Computed values

Crystal, Case, Functional, Result
an intermediate of the gas-phase ligand exchange Ta(CH3)3Cl2 + AlH3 → TaH(CH3)2Cl2 + AlH2(CH3), "singlet, with both the old and the new bonds", ωB97X-D3(BJ), r_Al–C (bond formed during the reaction) 2.10 Å; Mayer bond order (MBO) of the Al–C bond created during the reaction 0.60
gaseous [AlMe2(OMe)]2, -, PBE0-D3(BJ), Al-C bond length (central atom to ligand) 1.956 Å; Al-O bond length (central atom to ligand) 1.853 Å; intrinsic atomic orbital partial charge on the central aluminum 1.23 e; Q_Bader of the central Al 2.41 e; M···M distance (M = central atom) 2.815 Å